## GaAl4P4As (R3m), at p = 8 GPa
PBEsol results
remark: without LO-TO splitting
highest-frequency Γ mode without LO–TO splitting: 507 cm^-1